First-principles data

monoclinic AlGa4P2As3 (Cm)
functional: r²SCAN+D3(BJ)
hole mass (harmonic mean over directions): 0.208 m_e

monoclinic CsRbLiSb (P21/m)
functional: rMGGAC
remark: doubtful
hole mass (harmonic mean over directions): 2.749 m_e